Simulation summary

1. ordered In0.5Al0.5Se in C2/c: PBEsol formation energy -0.64 eV per atom
2. MgO in R3m: r²SCAN lowest optical phonon at the zone centre (negative if imaginary) 121.6 cm⁻¹
3. BaHfN2 in I-42d: PBEsol elastic Debye temperature 252.1 K
4. Ta2PtCu3 in R-3m: PBEsol bulk modulus 226 GPa
5. Mg4CuGa in I422, -3% biaxial strain in the (100) plane: r²SCAN (remark: without LO-TO splitting) highest zone-center phonon frequency 285 cm⁻¹
6. CsInCl2 in R-3m: PBEsol elastic constant C33 21.92 GPa, elastic constant C44 11.56 GPa, Poisson's ratio (Hill average) 0.349, longitudinal speed of sound in a polycrystal 2.713 km/s, transverse speed of sound in a polycrystal 1.307 km/s, elastic Debye temperature 132.9 K
7. TaMo2 in Cmmm: r²SCAN density 12.66 g/cm³, mean distance to the nearest neighbour 2.747 Å, lattice constant a 4.528 Å, lattice constant b 13.54 Å, lattice constant c 3.190 Å, mean distance from the Ta site to its 8 nearest neighbours 2.775 Å
8. MgY2Cu in P4/mmm: MACE-MPA-0 (machine-learned potential) (remark: without LO-TO splitting) highest zone-center phonon frequency 210 cm⁻¹